DFT results

Crystal & Symmetry & System & Functional & Remark & Result \\
\hline
GeAs$_{2}$S$_{2}$Te$_{2}$ & Pmm2, no. 25 & at 0.5 GPa & DFT (LDA) & doubtful & density of states within about 0.4 eV of the Fermi level 0.344 states/eV per atom \\
W$_{2}$Fe$_{6}$SiGe$_{3}$ & I4mm, no. 107 & - & DFT-PBEsol & - & density of states within about 0.4 eV of the Fermi level 0.665 states/eV per atom \\
ZrPt3Se5Te3 & P3m1 & +2.25% shear strain between [11-20] and [1-100] & rev-vdW-DF2 & - & density of states within about 0.4 eV of the Fermi level 0.348 states/eV per atom; energy relative to the unstrained cell 1.682 meV/atom; shear stress 1.058 GPa \\
CaGaP$_{2}$O$_{8}$ & C2/m, no. 12 & - & AM05 & - & density of states within about 0.4 eV of the Fermi level 0.574 states/eV per atom \\
AgInTe2 & Amm2 & - & DFT-PBEsol & - & density of states within about 0.4 eV of the Fermi level 0.208 states/eV per atom \\
Cs6RbKHg4P4 & Cm & on the lattice of Cs6RbKAu4P4 & DFT-HSE06 & - & density of states within about 0.4 eV of the Fermi level 0.254 states/eV per atom \\
C4N5Se3 & P-1 & -1% biaxial strain in the (001) plane & r2SCAN+rVV10 & doubtful: the average over energy may be far from the value at the Fermi level itself, and can even change the other way & density of states within about 0.4 eV of the Fermi level 0.177 states/eV per atom \\
Nb$_{6}$C$_{5}$S & P$\bar{3}$1m, no. 162 & - & MS2 & - & density of states within about 0.4 eV of the Fermi level 0.457 states/eV per atom \\
ZrTiMn$_{2}$Co$_{2}$ & P$\bar{4}$m2, no. 115 & - & DFT-r2SCAN & doubtful & density of states within about 0.4 eV of the Fermi level 0.869 states/eV per atom; spin polarisation near the Fermi level -12.93 %; largest spin moment on one atom 2.180 μB \\
Ni2CuAuS8 & C2/m & - & rev-vdW-DF2 & - & density of states within about 0.4 eV of the Fermi level 0.457 states/eV per atom \\
In8Pb2AsP3 & Pm & - & DFT (LDA) & - & density of states within about 0.4 eV of the Fermi level 0.315 states/eV per atom \\
VSn$_{2}$PtS$_{8}$ & P2/m, no. 10 & uniaxial strain ε = -2.4% along [100] & OFR2 & - & density of states within about 0.4 eV of the Fermi level 0.294 states/eV per atom; spin polarisation near the Fermi level 55.22 %; largest spin moment on one atom 1.159 μB \\
TaWSSe$_{3}$ & P$\bar{3}$m1, no. 164 & at 2 GPa & HSE06+D3(BJ) & - & density of states within about 0.4 eV of the Fermi level 0.274 states/eV per atom \\
C8H6N2O2Te4 & P-1 & at 4 GPa & DFT-r2SCAN & - & density of states within about 0.4 eV of the Fermi level 0.048 states/eV per atom \\
VO & R$\bar{3}$m, no. 166 & starting from the C2/m structure & DFT-HSE06 & - & density of states within about 0.4 eV of the Fermi level 0.493 states/eV per atom; energy relative to the R-3m structure 1.01 meV/atom \\
La$_{3}$Pt$_{7}$Pd$_{2}$ & R$\bar{3}$m, no. 166 & - & DFT-HSE06 & - & density of states within about 0.4 eV of the Fermi level 0.501 states/eV per atom \\
Pd$_{6}$Au$_{5}$In & P2/m, no. 10 & - & DFT-r2SCAN & doubtful: the average over energy may be far from the value at the Fermi level itself, and can even change the other way & density of states within about 0.4 eV of the Fermi level 0.395 states/eV per atom \\
Ga$_{2}$In$_{2}$B$_{2}$AsSb$_{5}$ & Pmm2, no. 25 & - & WC & - & density of states within about 0.4 eV of the Fermi level 0.066 states/eV per atom \\
V$_{4}$CoNi$_{3}$Si$_{4}$ & Pmm2, no. 25 & at 6 GPa & HISS & - & density of states within about 0.4 eV of the Fermi level 0.260 states/eV per atom \\
Sr3Ca3Sn10 & C2 & - & DFT-PBEsol & - & density of states within about 0.4 eV of the Fermi level 0.398 states/eV per atom \\
Zn$_{2}$In$_{2}$GaGe & P1, no. 1 & - & DFT-r2SCAN & - & density of states within about 0.4 eV of the Fermi level 0.328 states/eV per atom \\
Ce$_{2}$CoIr$_{3}$B$_{4}$C$_{2}$ & C222, no. 21 & - & TPSS & doubtful: the average over energy may be far from the value at the Fermi level itself, and can even change the other way & density of states within about 0.4 eV of the Fermi level 1.013 states/eV per atom \\
Ni3GeS4 & Amm2 & - & DFT-PBEsol & - & density of states within about 0.4 eV of the Fermi level 0.742 states/eV per atom; energy relative to the I-42m order 26.21 meV/atom \\
Ni4Sn3Sb & C2/c & - & DFT-PBEsol & - & density of states within about 0.4 eV of the Fermi level 0.469 states/eV per atom; energy relative to the Pmm2 order -1.298 meV/atom \\